{"formula": "Eu2H3Cl", "sg": "P-3m1", "case": "Br substituting for Cl, 1 in 4", "xc": "HISS", "theoretical widest gap in the density of states around EF [eV]": 1.874, "theoretical gap between the highest occupied and lowest unoccupied levels [eV]": 1.874, "total spin magnetic moment of the cell [μB]": 56, "largest on-site spin moment [μB]": 6.818}
{"formula": "orthorhombic Al₅Ga₂As₇", "sg": "Imm2", "case": "neutral O in an interstitial position, 28 atoms/cell", "xc": "LAK", "theoretical widest gap in the density of states around EF [eV]": 1.963, "theoretical gap between the highest occupied and lowest unoccupied levels [eV]": 1.963}
{"formula": "AsO2", "case": "Se substituting for O (site 1 of 3) in a sheet, 1 in 16", "xc": "optPBE-vdW", "theoretical widest gap in the density of states around EF [eV]": 3.118, "theoretical gap between the highest occupied and lowest unoccupied levels [eV]": 3.118}
{"formula": "cubic ZrMg₆O₈", "sg": "Fm3̄m", "case": "S replacing O (5-fold site), 1 of 32 replaced", "xc": "DD-r²SCANH", "theoretical widest gap in the density of states around EF [eV]": 6.743, "theoretical gap between the highest occupied and lowest unoccupied levels [eV]": 6.743}